r2SCAN+SOC gives electrons in SnTe2S6 (space group C2/m) (remark: The undoped crystal's own electrons and holes change the coefficient by 10 μV/K or more up to 10¹⁹ per cm³ at 900 K, and the second set's often at heavier doping and lower temperature too. Those values hang on the gap, and on giving electrons and holes the same relaxation time. r2SCAN usually makes a gap too narrow. HSE06 gives these bands a gap of 1.13 eV) a 600 K Seebeck coefficient when doped to 1e+18 carriers per cubic centimeter of -524 μV/K, a 600 K Seebeck coefficient when doped to 1e+19 carriers per cubic centimeter of -332 μV/K, a 600 K Seebeck coefficient when doped to 1e+20 carriers per cubic centimeter of -168 μV/K and a 600 K Seebeck coefficient when doped to 1e+21 carriers per cubic centimeter of -71 μV/K. r2SCAN+SOC gives electron carriers in Sr2PtTeO6 (space group C2/m) a 600 K Seebeck coefficient when doped to 1e+18 carriers per cubic centimeter of -758 μV/K, a 600 K Seebeck coefficient when doped to 1e+19 carriers per cubic centimeter of -560 μV/K, a 600 K Seebeck coefficient when doped to 1e+20 carriers per cubic centimeter of -362 μV/K and a 600 K Seebeck coefficient when doped to 1e+21 carriers per cubic centimeter of -169 μV/K. r2SCAN+SOC gives electrons in Fe2P-type Pt2Ge (space group P-62m) (remark: The undoped crystal's own electrons and holes change the coefficient by 10 μV/K or more up to 10²¹ per cm³ at 300 K, up to 10²¹ at 600 K and up to 10²¹ at 900 K, and the second set's often at heavier doping and lower temperature too. Those values, of which some even have their sign reversed, hang on the overlap, and on giving electrons and holes the same relaxation time. HSE06 gives these bands no gap) a 600 K Seebeck coefficient when doped to 1e+18 carriers per cubic centimeter of 6 μV/K, a 600 K Seebeck coefficient when doped to 1e+19 carriers per cubic centimeter of 6 μV/K, a 600 K Seebeck coefficient when doped to 1e+20 carriers per cubic centimeter of 6 μV/K and a 600 K Seebeck coefficient when doped to 1e+21 carriers per cubic centimeter of 6 μV/K. HSE06+SOC gives electron carriers in pyrargyrite silver orthothioantimonite (space group R3c) a 600 K Seebeck coefficient when doped to 1e+18 carriers per cubic centimeter of -598 μV/K, a 600 K Seebeck coefficient when doped to 1e+19 carriers per cubic centimeter of -402 μV/K, a 600 K Seebeck coefficient when doped to 1e+20 carriers per cubic centimeter of -216 μV/K and a 600 K Seebeck coefficient when doped to 1e+21 carriers per cubic centimeter of -75 μV/K. r2SCAN+SOC gives electron carriers in Na3B3O4(OH)4 (space group Cc) a 600 K Seebeck coefficient when doped to 1e+18 carriers per cubic centimeter of -507 μV/K, a 600 K Seebeck coefficient when doped to 1e+19 carriers per cubic centimeter of -311 μV/K and a 600 K Seebeck coefficient when doped to 1e+20 carriers per cubic centimeter of -134 μV/K. HSE06+SOC predicts that free holes in TaCoSi (space group Pnma) has a 600 K Seebeck coefficient when doped to 1e+18 carriers per cubic centimeter of 5 μV/K, a 600 K Seebeck coefficient when doped to 1e+19 carriers per cubic centimeter of 6 μV/K, a 600 K Seebeck coefficient when doped to 1e+20 carriers per cubic centimeter of 7 μV/K and a 600 K Seebeck coefficient when doped to 1e+21 carriers per cubic centimeter of 16 μV/K. HSE06+SOC predicts that holes in PdSeO3 (space group C2/m) has a 600 K Seebeck coefficient when doped to 1e+18 carriers per cubic centimeter of 715 μV/K, a 600 K Seebeck coefficient when doped to 1e+19 carriers per cubic centimeter of 517 μV/K, a 600 K Seebeck coefficient when doped to 1e+20 carriers per cubic centimeter of 319 μV/K and a 600 K Seebeck coefficient when doped to 1e+21 carriers per cubic centimeter of 128 μV/K. r2SCAN+SOC gives free holes in CaCu4P2 (space group P4_2/mnm) (remark: The undoped crystal's own electrons and holes change the coefficient by 10 μV/K or more up to 10²¹ per cm³ at 300 K, up to 10²¹ at 600 K and up to 10²¹ at 900 K, and the second set's often at heavier doping and lower temperature too. Those values, of which some even have their sign reversed, hang on the overlap, and on giving electrons and holes the same relaxation time. r2SCAN can close a real gap) a 600 K Seebeck coefficient when doped to 1e+18 carriers per cubic centimeter of -9 μV/K, a 600 K Seebeck coefficient when doped to 1e+19 carriers per cubic centimeter of -9 μV/K, a 600 K Seebeck coefficient when doped to 1e+20 carriers per cubic centimeter of -9 μV/K and a 600 K Seebeck coefficient when doped to 1e+21 carriers per cubic centimeter of -9 μV/K.